Computed values

compound	symmetry	case	functional	remark	surface formation energy [J m-2]
Cu2Ni5Ti (100) surface	#139	7.2 Å film	EAM (force field)	-	1.71
211 MAX phase AlTa2C (10-10) surface	-	8.0 Å film	DFT-r2SCAN	-	3.11
Ni6Sc2B (111) surface	#225	17.3 Å film	PET-OMat-S (machine-learned potential)	-	1.66
SrTeF6	C2/m	(100) surface, 8.9 Å film	r2SCAN+D3(BJ)+SOC	-	0.13
WRhPt	I4mm	(110) surface, 9.7 Å film	vdW-DF2	doubtful: it includes the strain energy of another functional's geometry	1.92
MnCo	Pmma	(100) surface, 7.8 Å film	DFT-r2SCAN	-	3.20
delafossite ScCuO2	R-3m	(11-20) surface, 8.0 Å film	vdW-DF3-opt2	doubtful: it includes the strain energy of another functional's geometry	1.27
CuAu2 (100) surface	#62	8.3 Å film	DFT-PBEsol	-	1.32
Mg3Sr4 (110) surface	#139	8.6 Å film	r2SCAN+D3(BJ)-ATM+SOC	doubtful: it includes the strain energy of another functional's geometry	0.48
PdCsBr3 (010) surface	#12	16.1 Å film	DFT-PBEsol	-	0.05
ordered Ba0.5Ca1.5Ge (010) surface	#26	9.0 Å film	DFT-PBEsol	-	0.69
AlRu3Ta4 (110) surface	#123	10.6 Å film	PET-OMAD-S (machine-learned potential)	-	2.36
Ag4ScY (100) surface	#65	5.1 Å film	r2SCAN+rVV10	-	1.26
In3PtY4 (110) surface	#123	12.5 Å film	vdW-DF3-opt2	doubtful: it includes the strain energy of another functional's geometry	1.07
InZnZr2 (110) surface	#47	7.4 Å film	DFT-PBEsol	-	1.61
Ga2Co2Y (100) surface	#139	8.0 Å film	MACE-MPA-0 (machine-learned potential)	-	1.45